DFT results

hybrid DFT (HSE06) predicts that a (001)-oriented Cr3S4-type tricobalt tetraselenide surface (thickness t = 15.8 Å) (remark: doubtful: this k-mesh is coarse for a metal) has a vacuum work function of 5.28 eV. HSE06@PBE predicts that the (101) surface of Bi₂O₂S (bismuth oxysulfide) in I4/mmm (thickness t = 11.1 Å) has a calculated direct band gap of 2.523 eV. DFT (r2SCAN) predicts that ThReB₄ (thorium rhenium boride) in Cmmm has a V/N of 11.2 Å³ per atom. SevenNet-0 (machine-learned potential) gives a neutral Br vacancy (2-fold site) in BiVP2Br2 in Pm (24-atom cell, from the pure elements) (remark: doubtful: it includes the strain energy of another functional's geometry) a defect formation energy of 1.29 eV. DFT-PBE predicts that a neutral Rb vacancy in KRbSn2O3 in R-3m (28-atom cell) has an average outward displacement of the defect's nearest neighbors of 0.156 Å and a largest atomic shift in the host crystal of 0.161 Å. rigid-ion Morse (force field) gives the (112̄0) surface of ScZnAlO₄ (scandium zinc aluminum oxide) in R3m (thickness t = 8.0 Å) a surface energy σ of 1.68 J m⁻². DFT (r2SCAN) gives a neutral N monovacancy (VN) (next to 1 Ga) in Sr₆AlGaN₆ (strontium aluminum gallium nitride) in P6̄ (28-atom simulation cell, with respect to the elemental phases) a defect formation energy of 1.67 eV. In the lab, HfTiO4 (Pbcn) shows a density of 7.21 g/cm³. DFT-PBEsol predicts that HfTiO₄ (hafnium titanate) in P4/nbm has a ρ_calc of 7.859 g/cc, a mean nearest-neighbor separation of 1.916 Å, a unit cell dimension a of 5.028 Å, a lattice constant c of 4.854 Å and an avg. distance from Ti to its 8 NNs of 2.181 Å.